{"compound": "Hg₆Zn₅CdSe₄Te₈", "space_group": "Fmm2", "method": "r2SCAN", "formation energy referenced to the Pmm2 phases of Hg₃Zn₃Se₂Te₄ and Hg₃Cd₃Se₂Te₄ [meV atom⁻¹]": 2.998}